PBEsol gives Ta₂NbN₃ (space group P3, No. 143) an electronic density of states near the Fermi level (within about 0.4 eV) of 0.116 states/eV per atom.
PBEsol predicts that Hg₂STe (space group P3m1, No. 156) has a volume per atom of 30.0 Å^3/atom.